First-principles data

Formula  Case  Theory  Remark  Core-level C 1s binding energy (from the vacuum level of the adsorbate-free surface, calibrated to one measured line) [eV]
β-Si$_{3}$N$_{4}$(0001) surface with 6.0 NH$_{2}$ and 6.0 NH groups per nm²  C atom (in C8H21N3Ta; bonded to N and 3 C) of the adsorbed product of the step N-Ta(NtBu)(NEt2)2* + NH3 → N-Ta(NtBu)(NH2)(NEt2)* + HNEt2 (earlier: Ta(NtBu)(NEt2)3 binds at N-H and loses NEt2 as HNEt2), surface coverage 0.67 nm⁻²  HSE06 ΔSCF on r2SCAN+rVV10 geometries  its lab check passed, but had no case like this; the product may have lower forms  290.23
(101) surface of α-cristobalite SiO$_{2}$ with a single-silanol density of 4.9 nm⁻²  C atom (in C4H9O2Sb; bonded to 2 H, O and C) of the adsorbed product of the step O-Sb(OEt)2* + H → O-Sb(OEt)(OCHMe)* + H2 (earlier: Sb(OEt)3 binds at O-H and loses OEt as EtOH), surface coverage 0.61 nm⁻²  PBEsol ΔSCF on r2SCAN+rVV10 geometries  its lab check passed, but had no case like this; the product may have lower forms; less sure, as electrons probably drifted into a level that the hole pulls down  292.08